PET-OMat-S+D3(BJ) (machine-learned potential) run on Al3NP2 in P3m1, -2% biaxial strain in the (0001) plane finished: E(ε) − E(0) = 8.118 meV per atom, direction-averaged in-plane stress σip (positive for tension) = -3.933 GPa
MACE-MPA-0 (machine-learned potential) run on yttrium pentaphosphide in P21/m, +1.6% [010] uniaxial strain, lateral dimensions fixed finished: E(ε) − E(0) = 2.192 meV per atom, tension-positive uniaxial stress = 2.104 GPa